With HSE06, we obtain for the neutral Cs vacancy in Cs₂Hg₃Se₄ [C2/m, monoclinic] (36-atom supercell) a calculated largest gap near EF of 1.740 eV and a calculated E_LUMO − E_HOMO of 0.000 eV. In experiments on undoped Cs2Hg3Se4 (Ibam), the band gap is 2.6 eV.